First-principles data

- a-InGaZnO4 (cooling rate 270 K/ps), O atom (bonded to 2 Ga and 2 Zn; 3.21 Å from the defect) at an O vacancy holding one H (charge +1; as H on metal; the missing O was bonded to 2 In and 2 Zn; nearest metals Zn at 1.8 Å, Zn at 1.8 Å, In at 2.6 Å, In at 2.7 Å and Ga at 2.8 Å): HSE06 on r2SCAN geometries (remark: such values missed their lab check; a learned potential made the glass) quadrupole coupling C_Q of ¹⁷O -2.37 MHz